{"compound": "amorphous SiO2 with 4.1 OH/nm²", "system": "ethanethiol adsorbed, simulation cell cross-section 1.45 nm²", "method": "rev-vdW-DF2//r2SCAN+rVV10", "remark": "not checked against measurements; one patch of a glass that a learned potential made; the slab has a lower form", "molecular adsorption energy (negative if bound) [eV]": -0.80}
{"compound": "a-InGaZnO (In:Ga:Zn = 1:1:4)", "system": "In atom (bonded to 5 O at 2.04 to 2.26 Å), undefected host, quenched structure no. 2", "method": "LAK on r2SCAN geometries", "remark": "such values missed their lab check, which had only other elements; a learned potential made the glass", "quadrupole coupling C_Q of ¹¹⁵In [MHz]": -257}
{"compound": "free pair of neutral oxygen and mercury atoms", "system": "lowest-lying state found, taken as positive with the positive pole at Hg", "method": "scalar-relativistic r2SCAN", "dipole moment (1.8 Å apart) [D]": 4.43, "dipole moment (2 Å apart) [D]": 1.69}
{"compound": "carbon at the coincidence-lattice interface between Cu(111) and the N-terminated (000-1) face of wurtzite-structure AlN", "system": "solute coverage 1 atom per 0.72 nm², 13:9 coincidence cell, 13.9° rotation, AlN strained -2.2% and -2.2%", "method": "DFT-PBEsol", "remark": "the same calculation in r2SCAN missed its lab check; an idealized interface, with no sites tried inside the AlN; the conductor would break within itself first; the fracture surfaces are metastable; includes a transfer of charge that parted faces wouldn't have", "Rice-Wang change in the work of separation per solute atom (negative if embrittling) (solute on the AlN fracture surface) [eV]": -4.52}
{"compound": "neodymium-doped HfO2, monoclinic P21/c polymorph, 6.25% cation-site substitution, 1.56% of O sites vacant as compensation", "system": "unstressed, disorder represented by a single Hf30Nd2O63 quasirandom cell", "method": "r2SCAN+rVV10", "effective coordination number of Nd": 6.2, "mean bond length of Nd [Å]": 2.315, "effective coordination number of Hf": 6.6, "mean bond length of Hf [Å]": 2.126, "effective coordination number of O": 3.4, "mean bond length of O [Å]": 2.133}
{"compound": "fragmentation pathway [SiBrI2]⁺ → SiBrI + [I]⁺ (gas phase)", "method": "ωB97M-V//ωB97X-D3(BJ)", "remark": "not checked against measurements", "dissociation energy at 0 K [eV]": 4.33}
{"compound": "amorphous InGaZnO4 of low density (5.53 g/cm³)", "system": "O atom (bonded to 2 Ga and 1 Zn; 3.60 Å from the defect) at an O vacancy (charge 0; the missing O was bonded to 1 Ga and 2 Zn; nearest metals Zn at 1.7 Å, Ga at 1.9 Å, Zn at 2.5 Å, Zn at 3.3 Å and Ga at 3.8 Å)", "method": "DFT-r2SCAN", "remark": "not checked against measurements; a learned potential made the glass; it may ionize in a larger cell; with the core hole its sign may differ", "initial-state O 1s binding-energy shift (relative to its element's mean in the defect-free film) [eV]": -0.63, "initial-state O 1s binding-energy shift (relative to the same atom without the defect) [eV]": -0.37}
{"compound": "elementary step CH2NCH* + * → CH2N* + CH* on tetragonal MoSi2(112) with Si termination", "method": "rev-vdW-DF2", "remark": "the surface itself rearranges", "C-N distance in the transition state (breaking bond) [Å]": 2.22, "magnitude of the transition state's imaginary frequency (rigid slab) [cm-1]": 397, "net Bader charge on the adsorbate in the transition state [e]": -2.86, "zero-point correction to the forward barrier [eV]": -0.09}
{"compound": "bare Ta(110)", "system": "ordered monolayer of the thiol C2H6S (R-SH → RS* + ½ H2, R = ethyl), 5.21 molecules per nm², 2 per cell", "method": "rev-vdW-DF2", "remark": "this kind of calculation missed its lab check; such changes were mostly too negative", "change in work function on coating [eV]": -2.47}
{"compound": "ZnI* + H* → Zn* + HI* on the Mo(110) surface", "method": "rev-vdW-DF2", "remark": "this method puts whole depositions too far uphill; a bond is so stretched that an adsorbate may be little more than its pieces", "reaction energy (each species adsorbed separately) [eV]": 2.19}
{"compound": "4L WSe2 (AbA/BcB/CaC/AbA)", "system": "site order bottom to top, uppercase = anion, symmetric double-gate doping, T_el = 300 K, fixed ions", "method": "r2SCAN+rVV10", "remark": "not checked against measurements", "share of the carriers on layer 3 from the bottom with 1×10¹³ holes per cm²": 0.44, "share of the carriers on layer 4 from the bottom with 1×10¹³ holes per cm²": 0.20, "share of the carriers on layer 1 from the bottom with 0.3×10¹³ holes per cm²": 0.05, "share of the carriers on layer 2 from the bottom with 0.3×10¹³ holes per cm²": 0.28, "share of the carriers on layer 3 from the bottom with 0.3×10¹³ holes per cm²": 0.48, "share of the carriers on layer 4 from the bottom with 0.3×10¹³ holes per cm²": 0.19}
{"compound": "pristine Cu(111)", "system": "reaction SiH3(NiPr2) → C6H16NSi* + H* (by C-H scission; SiH3(NiPr2) = (diisopropylamino)silane) at a full inhibitor layer of aniline (bound by aniline → C6H6N* + ½ H2; 5.4 per nm²), less one molecule per cell,, 1.48 nm² surface unit cell, gas-phase pressure of 10 Pa", "method": "transition-state theory on rev-vdW-DF2//r2SCAN+rVV10", "remark": "not checked against measurements; with estimated vibrations", "log10 of the rate constant of the reaction from the adsorbed state in s⁻¹ (250 °C)": -13.6}
{"compound": "gas-phase dissociative ionization e⁻ + TeH(vinyl) → TeH + C2H3⁺ + 2 e⁻", "method": "B2GP-PLYP-D3(BJ)//ωB97X-D3(BJ)", "remark": "not checked against measurements", "thermochemical threshold energy at 0 K [eV]": 11.15}
{"compound": "amorphous Al2O3 with 7.2 OH groups/nm²", "system": "N atom (bonded to 2 C and Mo) of intact adsorbed Mo(NMe2)4, at a coverage of 0.90/nm²", "method": "PBEsol ΔSCF on r2SCAN+rVV10 geometries", "remark": "not checked against measurements; one small patch, and a learned potential made the glass; the surface is metastable, as it has a lower form; at best metastable, as a reacted form is lower", "core-level N 1s binding-energy shift (relative to N bonded to 2 C and Mo in gaseous Mo(NMe2)4) [eV]": 0.88}
{"compound": "one excess Ga atom in hydrogenated a-SiN at 20 at.% H", "system": "average of the lowest-energy sites of the cells", "method": "r2SCAN+rVV10 on r2SCAN geometries", "remark": "not checked against measurements; the glass is a bond-switching model; the guest binds to a flaw of the glass in some cells", "transition level above valence band (+3/+1) [eV]": 0.29, "transition level above valence band (+1/0) [eV]": 2.42}
{"compound": "gas-phase reaction TiCp(OMe)3 → TiCpH(OMe)2 + HCHO", "method": "CCSD(T)//PBE0-D3(BJ)", "remark": "not checked against measurements", "activation enthalpy at 298 K (one step) [kJ/mol]": 224.5}
{"compound": "interstitial Ni impurity in hydrogenated silicon carbonitride dielectric (amorphous SiCN:H, [H] = 39 at.%)", "system": "average of the lowest-energy sites of the cells", "method": "HSE06 on r2SCAN geometries", "remark": "not checked against measurements; the glass is a bond-switching model", "transition level above valence band (+2/+1) [eV]": 0.65, "transition level above valence band (+1/0) [eV]": 2.10, "transition level above valence band (0/-1) [eV]": 3.14}
{"compound": "gaseous OsMe", "system": "name: methylosmium", "method": "ωB97M-V//ωB97X-D3(BJ)", "remark": "a ground state's spin is unsure", "Os 5d share of the extra electron's orbital in the relaxed anion [%]": 95, "root-mean-square radius of the extra electron's orbital in the relaxed anion [Å]": 1.3}
{"compound": "baddeleyite-type HfO2", "system": "Cu interstitial, total magnetization (μB): 0 for q = +3, 1 for q = +2", "method": "DFT-HSE06", "mass-weighted displacement ΔQ between the charge states (+3/+2) [amu^½ Å]": 1.95, "largest displacement of an atom between the charge states (+3/+2) [Å]": 0.10}
{"compound": "thermal ALD of Ru on Ru(0001) from Ru(cod)(CO)3, then O2, then H2", "system": "doses: 10 Pa for 2 s then 100 Pa for 10 s then 100 Pa for 10 s, with 5 s purges, cod: 1,5-cyclooctadiene", "method": "a mean-field microkinetic model on optB88-vdW//rev-vdW-DF2 (worse than guessing on published processes)", "remark": "this model missed its lab check; the model has no sink for the precursor's carbon, so any that stays limits growth; self-limited growth", "net Ru growth per cycle (400 °C) [atoms/nm²]": 2.2}
{"compound": "amorphous Si3N4 surface with 4.3 NH2 nm⁻² and 4.3 NH nm⁻²", "system": "reaction N-H* + WF6 → N-WF5* + HF at a full inhibitor layer of acetylacetone (enol) (bound by Hacac + NH2* → C5H7O2* + NH3; 3.4 per nm²), 1.16 nm² surface unit cell, gas-phase pressure of 10 Pa", "method": "transition-state theory on rev-vdW-DF2//r2SCAN+rVV10", "remark": "not checked against measurements; a structure isn't fully relaxed; from a constrained structure, not a true saddle; its edge-sharing tetrahedra may be unusually reactive; its electronic state is in doubt; one patch of a glass that a learned potential made; the slab has a lower form; with estimated vibrations", "log10 of the rate constant of the reaction from the adsorbed state in s⁻¹ (400 °C)": -15.6}
{"compound": "4H-SiC", "system": "C interstitial neighboring an Al substitutional on Si, 4H polytype, charge 0, spin 1/2, on the quasi-cubic site of Si, about Cs symmetry, nucleus: C with 4 Si at 1.86 to 1.90 Å, 3.02 Å from the atom with the most spin, mean of 2 alike", "method": "r2SCAN on HSE06 geometries", "remark": "in a test radical the isotropic part was over 25% off the all-electron value", "isotropic ¹³C hyperfine coupling a [MHz]": 11.1, "axial ¹³C hyperfine coupling b (A∥ = a + 2b) [MHz]": 2.02}
{"compound": "substitution of H2O in [MoCl(H2O)5]²⁺ by Cl⁻ to give [MoCl2(H2O)4]⁺ in water", "method": "PBE0-D3(BJ)/SMD//B3LYP-D4 with no outer waters", "remark": "the same calculation in ωB97M-V/SMD missed its lab check; the method's mean absolute error on like measurements is 8.8 log units", "log10 of the binding constant at 25 °C": 12.1}
{"compound": "reaction NbI5(g) + 13/4 Si3H8(g) → NbSi2(s) + 5/2 SiH2I2(g) + 21/4 SiH4(g)", "method": "optB88-vdW//rev-vdW-DF2", "remark": "this method missed its lab check, putting depositions too far uphill", "electronic reaction energy [eV]": -2.05, "reaction free energy with each gas at 1 bar (200 °C) [eV]": -3.76, "reaction free energy with each gas at 1 bar (300 °C) [eV]": -4.07, "reaction free energy with each gas at 1 bar (400 °C) [eV]": -4.37}
{"compound": "perovskite SrTiO3 with 3 Ba for Sr in 4 formula units", "system": "lowest arrangement found, (001) film clamped to the lattice of LaNiO3, space group P4mm, pseudocubic axes a ≤ b", "method": "PBEsol on r2SCAN+rVV10 geometries", "remark": "not checked against measurements; for one orientation of the dopants", "mean Born effective charge of Ti along a [e]": 6.81, "mean Born effective charge of Ti along b [e]": 6.81, "mean Born effective charge of Ti along c [e]": 4.40, "mean Born effective charge of O along a [e]": -3.17, "mean Born effective charge of O along b [e]": -3.17, "mean Born effective charge of O along c [e]": -2.43}
{"compound": "organosilicate glass (SiCOH) with CH2 as a quarter of its bridges (modelled as Si32C16O48H32)", "system": "reaction Si-O + H2 → Si-H + H-O of one molecule with one Si-O bond, at one 1.63 Å bond picked as typical, with the attacked Si bonded to 4 O, and the leaving O to 2 Si at an angle of 144° to the bond", "method": "r2SCAN+rVV10", "remark": "not checked against measurements; the glass is a bond-switching model", "energy of the molecule beside the bond before it reacts (relative to the free gas and the empty glass) [eV]": -0.10}
{"compound": "fluorinated monoclinic ZrO2(-111), with 18.0 F per nm²", "system": "band of the antisymmetric Zr-F stretch of F bonded to three Zr (mixed with the Zr-F stretch of F bonded to two Zr; 3 modes per cell), supercell cross-section 1.3 nm²", "method": "DFT-PBEsol", "remark": "not checked against measurements; rough, from few k-points", "infrared intensity (per cell, summed over both in-plane directions) [km/mol]": 83}
{"compound": "gaseous SiEt(OMe)", "system": "name: ethyl(methoxo)silicon", "method": "binary-encounter-Bethe (BEB) theory on Hartree-Fock orbitals with an ωB97M-V threshold", "remark": "not checked against measurements", "electron-impact ionization rate coefficient (Maxwellian electrons, kT = 2 eV) [m³/s]": 5.8e-16, "electron-impact ionization rate coefficient (Maxwellian electrons, kT = 3 eV) [m³/s]": 3.6e-15, "electron-impact ionization rate coefficient (Maxwellian electrons, kT = 5 eV) [m³/s]": 2e-14, "electron-impact ionization rate coefficient (Maxwellian electrons, kT = 10 eV) [m³/s]": 9.5e-14}
{"compound": "In2O3 with an amorphous structure", "system": "O atom (bonded to 3 In at 2.11 to 2.19 Å), undefected host, quenched structure no. 2", "method": "HSE06 on r2SCAN geometries", "remark": "such values missed their lab check; a learned potential made the glass", "quadrupole coupling C_Q of ¹⁷O [MHz]": 4.51}
{"compound": "substitutional S on Co sites at the Σ11 (113)[1-10] STGB in fluorite CoSi2", "system": "1.07 solutes per nm² of boundary", "method": "RPBE", "remark": "not checked against measurements", "segregation energy from the same sort of site in bulk CoSi2 (negative if bound) (most stable site) [eV]": -0.82}
{"compound": "gas-phase reaction GeMe3(OiPr) → GeMe3(OH) + propene", "method": "ωB97M(2)//PBE0-D3(BJ)", "remark": "not checked against measurements", "activation enthalpy at 298 K (one step) [kJ/mol]": 259.9}
{"compound": "amorphous In-Zn oxide (In:Zn = 1:1)", "system": "O atom (bonded to 3 In and 1 Zn; 3.49 Å from the defect) at an O vacancy (charge 0; the missing O was bonded to 3 In and 1 Zn; nearest metals In at 2.0 Å, In at 2.4 Å, Zn at 2.6 Å, In at 2.8 Å and Zn at 3.4 Å)", "method": "LAK on r2SCAN geometries", "remark": "such values missed their lab check; a learned potential made the glass", "quadrupole coupling C_Q of ¹⁷O [MHz]": -2.88}